{"compound": "CsPbBr3", "space_group": "Cmcm, #63", "method": "DFT-r2SCAN", "density [g/cc]": 4.957, "mean NN distance [Å]": 3.162, "cell length a [Å]": 4.512, "unit cell dimension b [Å]": 14.82, "unit-cell parameter c [Å]": 11.62, "average bond length from Br to its 2 closest atoms [Å]": 3.048, "expt.": "CsPbBr3 (orthorhombic, Pnma): density 4.86 g/cm³"}
{"compound": "Y2Fe3RuAs2P2", "space_group": "C2, #5", "method": "DFT-r2SCAN", "density [g/cc]": 7.221, "mean NN distance [Å]": 2.378, "cell length a [Å]": 5.551, "unit cell dimension b [Å]": 9.831, "unit-cell parameter c [Å]": 5.547, "∠(a, c) of the conventional cell [degrees]": 90.01}